Computed values

Compound, Case, Functional, Remark, Change in specific resistance relative to the clean grain boundary [fΩ m²], Resistance-area product [fΩ m²], Mean electron reflectivity [%], Landauer conductance per unit area [×10¹⁵ S/m²]
Ta at the Σ9 (114)[1-10] symmetric tilt grain boundary in fcc Cu, "substituting for Cu, 3.69 solute atoms per nm²", PBEsol + Landauer transport, the same calculation in r2SCAN missed its lab check on pure metals' clean boundaries; a lower structure may exist; may not be converged, 0.396, 0.514, 36.8, 0.7168